Formula & Symmetry & System & Method & Remark & Total spin moment per cell [μ_B] & Largest on-site spin moment [μ_B] \\
\hline
Zn$_4$Se$_3$Te & P3m1, #156 & selenium-site chlorine (site 1 of 3), 16.7% Cl & RPBE & doubtful & 0.224 & 0.076 \\